formula, space group, case, method, remark, result
amorphous Ga-Zn-O with Ga:Zn = 1:1, -, "O atom (bonded to 1 Ga and 3 Zn; 3.50 Å from the defect) at interstitial H (charge -1; as a hydroxyl; nearest metals Zn at 2.3 Å, Zn at 2.5 Å, Zn at 2.6 Å, Zn at 2.6 Å and Ga at 2.8 Å)", HSE06 on r2SCAN geometries, such values missed their lab check; a learned potential made the glass; metals trap two of the electrons, quadrupole coupling C_Q of ¹⁷O 1.24 MHz
"Si DB (Si_3 back-bonded) near SiO2/Si0.75Ge0.25(001), with Si0.75Ge0.25 strained to Si", -, "0.8 Å into the Si0.75Ge0.25 from interface 2, total charge 0, reaction: Si• + H2 → Si-H + H", HSE06, one path at one site in one model; an end point may not be fully relaxed; this method missed its lab check, reaction energy from separated reactants to separated products 1.17 eV
bcc Mo bicrystal with Zn at its Σ3 (110) twist boundary, -, "substituting on the most open Mo site, one solute atom per 0.84 nm²", r2SCAN, this method missed its lab check, segregation energy from a substitutional site in bulk Mo (negative if bound) 0.06 eV
"hexagonal WSe2 (2H, P63/mmc) with 12.5% Re occupancy of the W site (2.0×10²¹ Re atoms/cm³)", -, "bulk layered crystal, periodic array of neutral dopants, at the undoped r2SCAN+rVV10 lattice, site symmetry mm2, no spin-orbit coupling", r2SCAN on r2SCAN+rVV10 geometries, "not checked against measurements; another form is close in energy, and other methods may prefer it; its carriers are neither clearly free nor bound", mean energy of the Re d level in the conduction band (above the valence band edge) 1.89 eV; bottom of the Re d level in the conduction band (above the valence band edge) 1.47 eV; top of the Re d level in the conduction band (above the valence band edge) 2.54 eV; filling of the Re d level in the conduction band 0.0 %; share on Re of the Re d level in the conduction band 32 %
amorphous Ga-Zn oxide (Ga:Zn = 1:5), -, "O atom (of a hydroxyl; neighbours Ga at 1.90 Å (which has 4 O), Zn at 2.08 Å (4 O), Zn at 2.26 Å (5 O); H at 1.012 Å; 1.01 Å from the defect) at interstitial H (charge +1; as a hydroxyl; nearest metals Ga at 2.4 Å, Zn at 2.4 Å, Zn at 2.5 Å, Ga at 2.6 Å and Zn at 2.7 Å)", HSE06 on r2SCAN geometries, "such values missed their lab check; a learned potential made the glass; the sign means little, as η is near 1", quadrupole coupling C_Q of ¹⁷O 4.34 MHz; field-gradient asymmetry η 0.88
single antimony atom on the (100) face of nickel, -, -, r2SCAN+rVV10, this method missed its lab check on barriers, hopping diffusion barrier in the easiest direction 0.803 eV; barrier for exchange with a surface atom 1.369 eV
a (001) superlattice of anatase TiO2 and ZrO2, -, "5 and 1 cation planes in turn, stress-free, space group C2221, the ideal anatase cell's axes a ≤ b", LDA, the same calculation in r2SCAN+rVV10 missed its lab check; functionals disagree on whether it's polar, soft-mode frequency along a 52 cm-1; soft-mode frequency along b 52 cm-1; soft-mode frequency along c 355 cm-1; soft-mode share of the ionic permittivity along a 0.15; soft-mode share of the ionic permittivity along b 0.15; soft-mode share of the ionic permittivity along c 0.61
bulk YF3, Pnma, etch reaction YF3(s) + 3 HBr(g) → YBr3(g) + 3 HF(g), RPBE//r2SCAN+rVV10, only r2SCAN+rVV10 has a lab check's verdict, overall reaction energy per atom removed 2.79 eV
acidic hydrolytic cleavage of the Ge-Ge linkage in the Ge cluster model Ge(OH)3-GeH3 with aqueous H3O⁺, -, "3 further explicit waters, etchant at 1 mol/L, an alternative to the lowest path found, direct path with no adduct", r2SCAN-D4/SMD//B3LYP-D4, "this method missed its lab check; probably too high, as the hydronium must stay beside the bond; ωB97M-V's barriers for Ge and SiGe are far above those from measured etch rates", Gibbs energy barrier at 25 °C (largest rise from the reactants or any minimum reached first) 194.5 kJ/mol
gas-phase dissociative ionization e⁻ + SnMe3(SMe) → SnMe3 + SMe⁺ (rearranged) + 2 e⁻, -, -, r2SCAN-D4//ωB97X-D3(BJ), not checked against measurements, thermochemical threshold energy at 0 K 10.92 eV
MgZnO2 (Pmc2₁) with 12.5% Sn substitution for Zn (2.6×10²¹ cm⁻³), -, "ordered alloy, periodic array of neutral dopants, at the undoped r2SCAN lattice, no spin-orbit coupling", HSE06 on r2SCAN geometries, not checked against measurements, calculated band gap of the undoped host 3.845 eV
the gas-phase insertion Ti(CH3)2Cp2 + SiF2 → Ti(SiF2CH3)(CH3)Cp2, -, -, ωB97X-D3(BJ), -, Hirshfeld charge on the Ti in the product 0.22 e; Hirshfeld charge on the Si in the product 0.33 e
Si–N bond-breaking reaction between HF2⁻ and a cluster mimicking silicon nitride (Si(OH)3-NH2) under aqueous conditions, -, "4 further explicit waters, etchant at 1 mol/L, associative path", B3LYP-D4/C-PCM, this method missed its lab check; ωB97M-V's Si-N barriers are far below those from measured etch rates, Gibbs energy rise at 25 °C (between the two points that set ωB97M-V's barrier) 18.6 kJ/mol
amorphous In-Ga-O with In:Ga = 1:1, -, "O atom (bonded to 2 In and 1 Ga; 2.47 Å from the defect) at an O vacancy (charge 0; the missing O was bonded to 3 Ga; nearest metals Ga at 1.5 Å, Ga at 1.6 Å, Ga at 2.4 Å, In at 3.4 Å and Ga at 3.4 Å)", LAK on r2SCAN geometries, "such values missed their lab check; a learned potential made the glass; the sign means little, as η is near 1", quadrupole coupling C_Q of ¹⁷O 3.41 MHz
germanium, -, "boron–oxygen defect pair (B_Ge–O_i), at the measured lattice, charge -1, C1 but nearly Cs symmetry, local vibrational mode: the 5th highest of 5", r2SCAN, -, isotope shift of the harmonic wavenumber (¹⁸O in place of ¹⁶O at the defect's O) -1.9 cm-1
a-InGaZnO (In:Ga:Zn = 1:3:2), -, "H atom (neighbours Ga at 1.63 Å (which has 4 O), Zn at 1.66 Å (3 O); nearest O at 2.37 and 2.52 Å; H at 2.03 Å) at an O vacancy holding two H (charge 0; as two H on metals; the missing O was bonded to 2 Ga and 2 Zn; nearest metals Zn at 1.9 Å, Ga at 2.0 Å, Ga at 2.1 Å, Zn at 2.4 Å and Zn at 3.4 Å)", r2SCAN, "such values missed their lab check, which had only other elements; a learned potential made the glass", quadrupole coupling C_Q of ²H 0.074 MHz; field-gradient asymmetry η 0.47
the aqueous cleavage of the Si-Si bond of SiHF2-SiH3 (a cluster model of silicon) by NH2O⁻, -, "3 further explicit waters, etchant at 1 mol/L, associative path", LC-ωPBE-D3(BJ)/SMD//B3LYP-D4, this method missed its lab check, "Gibbs energy barrier at 25 °C (largest rise from the reactants or any minimum reached first) 57.8 kJ/mol; log10 of the Eyring rate per bond in s⁻¹ (25 °C, 1 mol/L of etchant) 2.7"
fifth transition state in the aqueous cleavage of the Ge-O bond of Ge(OH)F2-OSiH3 (a cluster model of SiGe's oxide) by OH⁻, -, "3 further explicit waters, etchant at 1 mol/L, associative path; at this point: Ge-O breaks", B3LYP-D4/C-PCM, -, Ge-O distance (bond to the leaving group) 2.730 Å; magnitude of the imaginary frequency 48 cm-1
a-InGaZnO (In:Ga:Zn = 4:1:1), -, "In atom (bonded to 4 O and 1 H; to 5 O without the defect; 1.87 Å from the defect) at an O vacancy holding one H (charge -1; as H on metal; the missing O was bonded to 2 In, 1 Ga and 1 Zn; nearest metals In at 1.7 Å, Ga at 1.8 Å, Zn at 2.3 Å, In at 2.5 Å and Zn at 3.8 Å)", r2SCAN, "not checked against measurements; a learned potential made the glass; metals trap two of the electrons, and in HSE06 such forms are almost never as stable as charge +1; without the cell's charged background, about 0.2 eV higher per unit of positive charge; with the core hole its sign may differ", initial-state In 1s binding-energy shift (relative to its element's mean in the defect-free film) 0.28 eV; initial-state In 1s binding-energy shift (relative to the same atom without the defect) -0.08 eV
wurtzite BeO with Zn on 25% of the cation sites, -, "stress-free, one quasi-random Be36Zn12O48 cell, lowest unconstrained path found for polarization reversal in 48 formula units", HSE06 on r2SCAN+rVV10 geometries, not checked against measurements, switching barrier 46.8 meV per formula unit
gaseous Cu(OH)2, -, name: dihydroxocopper, binary-encounter-Bethe (BEB) theory on Hartree-Fock orbitals with an ωB97M-V threshold, not checked against measurements; its ionization threshold is unsure, total electron-impact ionization cross section at 12 eV 0.0504 Å²; total electron-impact ionization cross section at 15 eV 0.460 Å²
thermal TiSi ALD (TiBr4 → SiH3CH3) on the Si-terminated (210) face of TiSi (axis convention b < c < a), -, "doses: 10 Pa for 2 s then 100 Pa for 10 s, with 5 s purges", a mean-field microkinetic model on r2SCAN+rVV10//rev-vdW-DF2 (worse than guessing on published processes), "this model missed its lab check; saturation is unsure, as dense layers rebuild the surface; no growth of TiSi, with solid C favoured; that may be false, as this functional puts deposition too far uphill", net Si growth per cycle (200 °C) 0.00 atoms/nm²; net Ti growth per cycle (200 °C) 0.00 atoms/nm²; net Si growth per cycle (300 °C) 0.00 atoms/nm²; net Ti growth per cycle (300 °C) 0.00 atoms/nm²; net Si growth per cycle (400 °C) 0.00 atoms/nm²; net Ti growth per cycle (400 °C) 0.00 atoms/nm²
monoclinic gallium sesquioxide, -, "bismuth-on-gallium substitution, charge +1, spin 1/2, on the Ga site with 6 O at a mean 2.00 Å, about Cs symmetry, nucleus: Ga with 6 O at 1.93 to 2.09 Å, 5.52 Å from the atom with the most spin, mean of 2 alike", HSE06, the isotropic part lacks core polarization, isotropic ⁶⁹Ga hyperfine coupling a 13.6 MHz; axial ⁶⁹Ga hyperfine coupling b (A∥ = a + 2b) 0.17 MHz
the reaction HCOOH* → HCOO* + H* on Rh(111) precovered with 1.9 (EtCp) per nm², -, 1.57 nm² cell, optB88-vdW//rev-vdW-DF2, the same calculation in rev-vdW-DF2 missed its lab check on clean surfaces' barriers; the clean surface's cell may differ in width, "energy of the transition state less that on the clean surface, both relative to the gas -0.20 eV"
monoclinic ZrO2, P21/c, "Nb on Zr's site next to Sc on Zr's site, charge -1, spin 1/2, about C1 symmetry, nucleus: Zr with 7 O at 2.06 to 2.27 Å, 3.32 Å from the atom with the most spin", r2SCAN on HSE06 geometries, -, net spin on the atom (in its Voronoi cell) 0.000 electrons
O vacancy with added H near the interface of HfO2/SiO2 on Si(001), -, "0.1 Å into the amorphous SiO2 from interface 1, the upper (001) face of Si against SiO2", HSE06, one site in one model; this method missed its lab check, transition level above valence band of Si (+1/-1) 0.83 eV
amorphous Ga-Zn-O with Ga:Zn = 2:1, -, "Zn atom (neighbours O at 1.95, 1.99 and 2.01 Å; H at 1.76 Å; nearest metal Ga at 3.00 Å; 1.76 Å from the defect) at an O vacancy holding one H (charge 0; as H on metal; the missing O was bonded to 2 Ga and 1 Zn; nearest metals Ga at 1.8 Å, Zn at 2.0 Å, Ga at 2.4 Å, Ga at 2.6 Å and Zn at 3.2 Å)", LAK on r2SCAN geometries, a learned potential made the glass; it may ionize in a larger cell; this form is never the stable one in HSE06, net s spin on the atom (in its PAW sphere) 0.015 electrons; net p spin on the atom (in its PAW sphere) 0.018 electrons; net d spin on the atom (in its PAW sphere) 0.006 electrons
a-InGaZnO (In:Ga:Zn = 3:1:2), -, "O atom (bonded to 4 Zn; 2.60 Å from the defect) at an O vacancy with one H 4.0 Å away (charge -1; as H on metal; the missing O was bonded to 2 In and 2 Zn; the metals nearest to the vacant site are In at 1.3 Å, In at 1.7 Å, In at 2.8 Å, Zn at 3.8 Å and Ga at 3.8 Å)", r2SCAN, "not checked against measurements; a learned potential made the glass; metals trap two of the electrons, and in HSE06 such forms are almost never as stable as charge +1; without the cell's charged background, about 0.2 eV higher per unit of positive charge; with the core hole its sign may differ", initial-state O 1s binding-energy shift (relative to its element's mean in the defect-free film) -0.18 eV; initial-state O 1s binding-energy shift (relative to the same atom without the defect) -0.14 eV
Si-O bond breaking by OH⁻(aq) in SiO2 modeled as a SiF3-OSi(OH)3 cluster, -, "6 further explicit waters, etchant at 1 mol/L, associative path", r2SCAN-D4/SMD//B3LYP-D4, "this method missed its lab check; no saddle was found, so a constrained structure stands in for it; in ωB97M-V/SMD it lies below a neighboring minimum, so is no barrier from that side", "Gibbs energy of the sixth transition state relative to the separated reactants (Si-O breaks, 25 °C) -44.7 kJ/mol"
gaseous BMe3(PMe3)⁺, -, "doublet, cation of: trimethyl(trimethylphosphine)boron", ωB97X-D3(BJ), -, zero-point energy 6.224 eV
rutile tin(IV) oxide, -, "zinc–hydrogen defect pair (Zn_Sn–H_i), charge 0, spin 1/2, about C1 symmetry, nucleus: Sn with 6 O at 2.01 to 2.15 Å, 2.15 Å from the atom with the most spin", r2SCAN on HSE06 geometries, the isotropic part lacks core polarization, isotropic ¹¹⁹Sn hyperfine coupling a 151 MHz; axial ¹¹⁹Sn hyperfine coupling b (A∥ = a + 2b) 5.50 MHz
(100) facet of LiF, -, "reaction Li(OiPr)* → Li vacancy + Li(OiPr)(g) at a top Li atom (originally bonded to 5 F), 1.18 nm² cell", ωB97M-V//r2SCAN+rVV10, not checked against measurements, desorption energy of the etch product 3.81 eV